Computed values

Crystal & Symmetry & Functional & C$_{33}$ [GPa] & C$_{44}$ [GPa] & Poisson's ratio ν$_{H}$ in the Hill approximation & Polycrystalline P-wave velocity [km s⁻¹] & Isotropic aggregate V$_{S}$ [km s⁻¹] & Elastic-constant Debye temperature T$_{D}$ [K] \\
\hline
ZnCaO$_{2}$ & P4/mmm, no. 123 & PBEsol & 184.6 & 21.67 & 0.308 & 6.324 & 3.333 & 483.3 \\